Simulation summary

Crystal, Space group, Case, Theory, Remark, Result
cesium rhodium hydride Cs₂RhH₅, #123, -, r²SCAN, or more, mh* along the heaviest direction 50 mₑ
Cl₂Hf₂N, #164, -, "a learned potential, harmonic, on a structure that the potential relaxed and DFT didn't", -, "minimum optical mode frequency at Γ from a machine-learning force field (MLFF, imaginary modes negative) 117 cm-1; highest Γ-point phonon frequency without LO-TO splitting (machine-learning potential) 595 cm-1; minimum phonon frequency over cell-doubling q-points with a machine-learned interatomic potential (negative values denote imaginary frequencies) 13 cm-1; largest imaginary phonon frequency from a machine-learning potential (given as negative, 0 if none) 0 cm-1; phonon ω_max (MLIP) 595 cm-1; ⟨ωph⟩ (ML potential) 247 cm-1"
CaPtAl intermetallic, #62, -, r²SCAN, -, formation energy -1.03 eV atom⁻¹
BBaBrH₄, #160, -, r²SCAN, -, average volume per atom 15.9 Å³ per atom
calcium iridium silicide CaIrSi₃, #107, element: Ir, "PBEsol, harmonic", -, PBEsol rms displacement of Ir along one axis at 298 K 0.068 Å
yttrium rhodium germanide YRh₆Ge₄, #187, -, r²SCAN, -, average volume per atom 15.4 Å³ per atom
TiGe, Cmcm, -, r²SCAN, -, net magnetization 0.00 Bohr magnetons per atom
ordered Hg₀.₅Zn₁.₅GeS₄, #5, -, r²SCAN, -, average volume per atom 22.2 Å³ per atom
thorium beryllium germanide ThBeGe, #194, "wavelength: 633, thickness: 10", r2SCAN+rVV10, -, "CIE 1976 a,b chroma 6; solar-weighted absorptance of a planar surface 47 %; visible light transmission (VLT) at 10 nm film thickness 24 %; hyperbolic window width ΔE 0.00 eV; reflectance difference between polarizations at 633 nm 1 points"
barium holmium copper oxide BaHoCu₂O₅, #123, -, r²SCAN, -, average volume per atom 12.3 Å³ per atom
AsCa₂O₆Sc, #148, -, G0W0 with spin-orbit coupling, -, computed bandgap 6.44 eV
Cl₄I₂Sn, #29, -, r2SCAN+rVV10, -, formation energy -0.82 eV atom⁻¹